Computed values

formula, symmetry, case, method, remark, result
Pd-Zn compound Pd₈Zn₃, C2/m, -, MS-B86bl, -, calculated band gap 0.00 eV
Ba3V2O8, R-3m, "Zr substituting for V, 1 in 4", LDA, doubtful: it includes the strain energy of another functional's geometry, substitution energy 2.18 eV
Ta-Pd compound TaPd₂, Immm, "substitutional antimony on the palladium site (SbPd), 1 in 18", r²SCAN, -, substitution energy 0.79 eV
molybdenum phosphide MoP, P3m1, "substitutional zirconium on the molybdenum site (ZrMo), 1 in 18", r²SCAN+SOC, -, density of states within about 0.4 eV of the Fermi level 0.412 states/eV per atom